Calculated properties

| Compound | Space group | Theory | Spontaneous polarization [μC/cm2] |
|---|---|---|---|
| orthorhombic NaYTc2O6 | Pmc21, #26 | r2SCAN, at 0 K, by one route | 17.6 |
| rhombohedral TbFeO3 (terbium orthoferrite) | R3c, #161 | r2SCAN, at 0 K, by one route | 62.9 |